DFT-PBE run on hexagonal mercuric sulfide (P63mc, no. 186), F-on-S substitution (site 1 of 3), 1 out of 18 (remark: doubtful: it includes the strain energy of another functional's geometry) finished: substitution energy = -1.41 eV
optB88-vdW run on monoclinic Pt2SSe2Te (Pm, no. 6), Sb-on-Te substitution, 1 out of 4 (remark: doubtful: it relaxed to a cell whose proportions differ from the given one's by over 8%) finished: substitution energy = 0.19 eV
DFT-PBE run on tetragonal Y2Ti2GeSi (P4mm, no. 99), Ga-on-Ge substitution, 1 out of 4 (remark: doubtful: it includes the strain energy of another functional's geometry) finished: substitution energy = 0.95 eV
PET-OMat-S (machine-learned potential) run on trigonal Hg2SSe (P3m1, no. 156), P-on-Se substitution (site 2 of 3), 1 out of 9 finished: substitution energy = 1.11 eV
r2SCAN+rVV10 run on AuCdSn2 (P-3m1), Pb substituting for Cd, 1 in 9 (remark: doubtful: it includes the strain energy of another functional's geometry) finished: substitution energy = 0.23 eV
PET-MAD-S 1.6 (machine-learned potential) run on trigonal NbW2MoSe8 (P3m1, no. 156), In-on-W substitution (site 2 of 2), 1 out of 8 (remark: doubtful: it includes the strain energy of another functional's geometry) finished: substitution energy = 2.95 eV
r2SCAN+rVV10 run on SiSn (P3m1), Ge substituting for Si (next to 4 Si), 1 in 12 (remark: doubtful: it includes the strain energy of another functional's geometry) finished: substitution energy = -0.16 eV
DFT-PBEsol run on rhombohedral CuNbO3 (R-3c, no. 167), Mo-on-Nb substitution, 1 out of 8 finished: substitution energy = 2.69 eV
PET-OMAD-S (machine-learned potential) run on half-Heusler lithium zinc nitride, Mg-on-Li substitution, 1 out of 16 finished: substitution energy = 0.60 eV
PW91 run on orthorhombic TaNbO5 (Pmn21, no. 31), P-on-O substitution (next to 2 Nb and 1 Ta), 1 out of 20 (remark: doubtful: it includes the strain energy of another functional's geometry) finished: substitution energy = 6.51 eV
MACE-MPA-0 (machine-learned potential) run on monoclinic HfMoAs4 (Cm, no. 8), Sb-on-As substitution (next to 3 As, 2 Hf and 3 Mo), 1 out of 24 finished: substitution energy = 0.51 eV
vdW-DF-cx run on monoclinic Ta5NbN3 (Cm, no. 8), S-on-N substitution (site 2 of 2), 1 out of 9 (remark: doubtful: it includes the strain energy of another functional's geometry) finished: substitution energy = 3.95 eV